First-principles data

Q: What does r2SCAN give for triclinic Y3Zr7Si8 [P1]?
A: The volume is 19.8 Å3/atom.

Task: estimate the PBE result for VBO4 [I-4].
Answer: volume 15.3 Å3/atom